Calculated properties

* Hf2CN in R-3m: DFT-r2SCAN magnetization M 0.00 μB/atom
* orthorhombic Rb₂CrSe₃ in Cmcm: DFT-r2SCAN magnetization M 0.33 μB/atom
* cubic In₂V₂O₇ in Fd-3m: DFT-HSE06 magnetization M 0.18 μB/atom
* MnFe2Co3 in P4/mmm: OFR2 magnetization M 2.31 μB/atom